- SiO₂ (amorphous, low density), one Ne atom, lowest-energy site in one cell, centered 3.05 Å from the nearest atom of the pristine glass, shortest contact Ne–O 3.06 Å: r2SCAN on r2SCAN+rVV10 geometries (remark: not checked against measurements; the glass is a bond-switching model) energy of solution from the gas phase (negative if energetically favourable) -0.05 eV
- scandium trialuminide (Al₃Sc) [Pm-3m], iron substituting for aluminum: r²SCAN (remark: not checked against measurements) Fe impurity formation energy, referenced to bulk Fe and bulk Al 0.48 eV